DFT results

cubic Pd3In [Pm-3m, #221] / r2SCAN-L / density of states within about 0.4 eV of the Fermi level: 0.767 states/eV per atom
Ta4WRu, (110) thin film, thickness ~9 Å, Os replacing the outermost Ru atoms / HSE / computed band gap: 0.00 eV
monoclinic AuPO4 [C2/c, #15], Ge substituting for Au, 1/6 substitution / r2SCAN+rVV10 (remark: doubtful) / computed widest gap near the Fermi level: 1.551 eV
monoclinic PdAgF4 [P2_1/c, #14] / r2SCAN+SOC / density of states within about 0.4 eV of the Fermi level: 0.355 states/eV per atom
hexagonal Y2IrGa3 [P6_3/mmc, #194] / TM / computed band gap: 0.00 eV
chalcopyrite CdSnAs2 [I-42d], Fe substituting for Cd, 1 in 8 / HSE / computed widest gap near the Fermi level: 0.282 eV / computed gap between filled and empty levels: 0.282 eV / net spin moment of the cell: 4 μB / largest spin moment on one atom: 3.561 μB; vs measured: undoped CdSnAs2 (chalcopyrite, I-42d): band gap 0.26 eV (0 K)
orthorhombic Mo2VReTe8 [Pmm2, #25], Br substituting for Te (next to 2 Mo and 1 Re), 12.5% Br doping / MS-PBEl / density of states within about 0.4 eV of the Fermi level: 0.388 states/eV per atom / spin polarisation near the Fermi level: -17.43 % / largest spin moment on one atom: 1.065 μB
cubic Lu6Al2N [Fm-3m, #225] / r²SCAN / density of states within about 0.4 eV of the Fermi level: 0.717 states/eV per atom / shear modulus (Hill average): 50.52 GPa / Young's modulus (Hill average): 123.5 GPa / elastic constant C11: 125.7 GPa / elastic constant C12: 48.36 GPa / elastic constant C44: 60.41 GPa
orthorhombic LiSrBi(100) [Pnma, #62], t_film = 12.1 Å / GGA-PBEsol / ionization energy: 3.60 eV
monoclinic MgV2O2F8 [C2/m, #12], two-dimensional (2D) nanosheet, number of layers: 2 / HSE06+D3(BJ) / computed band gap: 5.45 eV
VNi5 [C2/m], (110) surface, 12.5 Å film / GGA-PBEsol / computed band gap: 0.00 eV
SrCaAg [I4mm], neutral Ca vacancy, 27-atom cell / GGA-PBEsol / density of states within about 0.4 eV of the Fermi level: 0.863 states/eV per atom
orthorhombic CdZn3Si2O8 [Imm2, #44], Ge substituting for Si, 1/4 substitution / r²SCAN / lattice constant a: 5.741 Å / lattice constant b: 5.934 Å / lattice constant c: 8.662 Å / mean distance from the doped site to its 6 nearest neighbours: 1.921 Å / change in volume per atom: 1.790 %
LaAg5 [F-43m] / r²SCAN / density of states within about 0.4 eV of the Fermi level: 0.489 states/eV per atom
rhombohedral La8As3P3N [R-3m, #166], neutral La-site vacancy (6-fold site), supercell size: 30 atoms / r2SCAN+SOC / density of states within about 0.4 eV of the Fermi level: 0.354 states/eV per atom
trigonal MgCdZnSe3(11-20) [P3m1, #156], t_film = 6.2 Å / HISS (remark: doubtful: it includes the strain energy of another functional's geometry) / surface energy: 0.44 J/m2
tetragonal TaMn2Ga [P4/mmm, #123], Ti substituting for Ta, 1/8 substitution / r²SCAN (remark: doubtful) / lattice constant a: 4.054 Å / lattice constant c: 3.343 Å / mean distance from the doped site to its 14 nearest neighbours: 2.793 Å / change in volume per atom: 0.106 %
Ba2CaTeO6, (110) thin film, thickness ~12 Å, S replacing the outermost O atoms / HISS+SOC / ionization energy: 5.57 eV
rhombohedral Co3Cu2 [R-3m, #166] / MEAM (force field) / lowest optical phonon at the zone centre (negative if imaginary): 74.15 cm⁻¹
InAl3P3Sb [R3m], (11-20) surface, 10.1 Å film / GGA-PBEsol / ionization energy: 5.02 eV
CaScNi2Al4 [Amm2], Na substituting for Ca, 1 in 4 / GGA-PBEsol / density of states within about 0.4 eV of the Fermi level: 0.491 states/eV per atom
rhombohedral Pd2CuIn4(10-11) [R-3m, #166], t_film = 7.3 Å / r2SCAN+SOC / work function: 4.14 eV
monoclinic Mg2Ag4SnGeSe8 [C2, #5] / GGA-PBEsol (remark: doubtful: the gap is so narrow that the bands may be inverted) / mean electron mass: 0.06 m_e
Mg2Pd5Ag5 [C2/m] / r²SCAN / volume: 16.1 Å³/atom